Computed values

Crystal	Space group	Theory	Formation energy per atom [eV/atom]	experiment
MgGa2S4	I-4	r²SCAN	-1.08	-
Ca₁₁La₇Os₂	Amm2	r²SCAN	-0.05	-
LaAcNiO₄	I4mm	r²SCAN+U+rVV10	-3.03	-
EuSe2	I4/mcm	r²SCAN	-1.56	-
lithium monoboride (LiB)	P6₃/mmc	r²SCAN	-0.22	-
rocksalt lanthanum bismuthide	-	r²SCAN	-1.31	formation enthalpy -53 kcal/mol, or -1.15 eV/atom (NaCl type)
Ba₄SbCl₅	Immm	r²SCAN+rVV10	-2.54	-
UAsP	P4/nmm	r²SCAN	-0.86	-
YNiO3	R-3	r²SCAN+U	-2.46	-
Mn₉O₁₀	P2	r²SCAN+U	-1.86	-
LiBaCl₃	Cmcm	r²SCAN+rVV10	-2.63	-
Tl₃SeF	Cmcm	r²SCAN	-0.94	-
NbPb₈Se	P3m1	r²SCAN	-0.13	-
La₃NbS₆	R3̄c	r²SCAN+rVV10	-2.09	-
Pb₂MgF₆	Fmm2	r²SCAN	-2.98	-
Si₂C₈PO₄(PO₄)	P3	r²SCAN+rVV10	-1.46	-
cesium lead chloride (CsPbCl₃)	P1̄	r²SCAN+rVV10	-1.80	-
CdTc₂Te₃	I4̄m2	r²SCAN+rVV10	0.34	-
Ba₂CuF₆	Cmce	GGA-PBE	-3.10	-
TiNi2Be	Fm-3m	r²SCAN	-0.40	-
NO₂Br	Pmmn	r²SCAN+D4	-0.08	-
Ge(PO₄)(OH)	Cc	r²SCAN+D4	-1.97	-
perovskite YVO₃	Pnma	r²SCAN	-3.31	-
Bi₂Sn₅I₁₀	R3̄m	r²SCAN+rVV10	-0.45	-
LiMg₃MoO₅	P2	r²SCAN+U	-2.60	-
Eu₃BiO₆	R3	r²SCAN+rVV10	-2.67	-
U₂Ir₂Ge₃Sb	Immm	GGA-PBE	-0.39	-
W₂MoTe₆	Cm	r²SCAN+rVV10	-0.15	-
K₅Ni₂O₆	C2/m	r²SCAN	-1.30	-
sodium hydroxide (NaOH)	P6₃/mcm	r²SCAN	-1.41	NaOH (Cmcm): formation enthalpy -425.61 kJ/mol (298.15 K)
rhombohedral perovskite cesium germanium trichloride	-	r²SCAN	-1.53	-
MgMn₂Cl₆	C2/m	r²SCAN+rVV10	-1.85	-